the gas-phase dissociative ionization e⁻ + SiF(OMe)2 → SiF(OMe)⁺ + OCH3 + 2 e⁻ by PBE0-D3(BJ)//ωB97X-D3(BJ) (remark: not checked against measurements) -> 0 K thermochemical limit for the reaction 12.14 eV
dissociative electron ionisation of an isolated ClCO molecule into CO⁺, atomic chlorine and 2 outgoing electrons by CCSD(T)//ωB97X-D3(BJ) (remark: not checked against measurements) -> 0 K thermochemical limit for the reaction 14.21 eV
gas-phase dissociative electron attachment e⁻ + Rh(Me-amd)(C2H4) → Rh(C2H4)⁻ + Me-amd, Me-amd: N,N'-dimethylacetamidinato by PBE0-D3(BJ)//ωB97X-D3(BJ) (remark: not checked against measurements) -> 0 K thermochemical limit for the reaction 2.56 eV
gas-phase dissociative ionization e⁻ + AlMe2(SH) → AlMe2 + SH⁺ + 2 e⁻ by CCSD(T)//ωB97X-D3(BJ) (remark: not checked against measurements) -> 0 K thermochemical limit for the reaction 14.56 eV
the gas-phase ion-pair formation e⁻ + allyl → CH2CHCH⁺ (rearranged) + H⁻ + e⁻, parent molecule: allyl radical by r²SCAN-D4//ωB97X-D3(BJ) (remark: not checked against measurements) -> 0 K thermochemical limit for the reaction 11.19 eV
the gas-phase dissociative electron attachment e⁻ + SiCl2(py) → SiCl2⁻ + pyridine, py: pyridine by PBE0-D3(BJ)//ωB97X-D3(BJ) (remark: not checked against measurements) -> 0 K thermochemical limit for the reaction -0.20 eV
dissociative electron capture by gaseous InHF to give InF + H⁻ by CCSD(T)//ωB97X-D3(BJ) (remark: not checked against measurements) -> 0 K thermochemical limit for the reaction -0.09 eV
gas-phase dissociative electron attachment e⁻ + GaMe2(CH2Ph) → GaMe(CH2Ph)⁻ + CH3 by B2GP-PLYP-D3(BJ)//ωB97X-D3(BJ) (remark: not checked against measurements) -> 0 K thermochemical limit for the reaction 1.81 eV
the gas-phase ion-pair formation e⁻ + LuCl → Lu⁺ + Cl⁻ + e⁻ by CCSD(T)//ωB97X-D3(BJ) (remark: not checked against measurements) -> 0 K thermochemical limit for the reaction 7.34 eV
gas-phase dissociative ionization e⁻ + Ta(NEt)H3 → Ta(NEt)H2⁺ + H + 2 e⁻ by PBE0-D3(BJ)//ωB97X-D3(BJ) (remark: not checked against measurements) -> 0 K thermochemical limit for the reaction 10.31 eV
dissociative attachment of a free electron to an isolated AsCl molecule producing As and Cl⁻ by CCSD(T)//ωB97X-D3(BJ) (remark: not checked against measurements) -> 0 K thermochemical limit for the reaction -0.55 eV
the gas-phase dissociative electron attachment e⁻ + Sn(iPr)(NMe2) → Sn(iPr)⁻ + NMe2 by ωB97M-V//ωB97X-D3(BJ) (remark: not checked against measurements) -> 0 K thermochemical limit for the reaction 1.73 eV
gas-phase dissociative electron attachment e⁻ + PbMe → Pb + CH3⁻ by ωB97M-V//ωB97X-D3(BJ) (remark: not checked against measurements; an atom's spin-orbit lowering may be too small) -> 0 K thermochemical limit for the reaction 1.57 eV
gas-phase dissociative ionization e⁻ + PMe2(iPr) → PMe(iPr)⁺ + CH3 + 2 e⁻ by B2GP-PLYP-D3(BJ)//ωB97X-D3(BJ) (remark: not checked against measurements) -> 0 K thermochemical limit for the reaction 10.43 eV
gas-phase dissociative ionization e⁻ + Mo(NtBu) → Mo⁺ + NtBu + 2 e⁻ by PBE0-D3(BJ)//ωB97X-D3(BJ) (remark: not checked against measurements; a ground state's spin is unsure) -> 0 K thermochemical limit for the reaction 10.16 eV
gas-phase dissociative ionization e⁻ + GaMe(iBu) → GaMe + iBu⁺ (rearranged) + 2 e⁻ by r²SCAN-D4//ωB97X-D3(BJ) (remark: not checked against measurements) -> 0 K thermochemical limit for the reaction 7.76 eV